* rubidium uranium neptunium selenide (Rb3UNp2Se6) (C2/m): r2SCAN+rVV10 saturation magnetization 0.33 T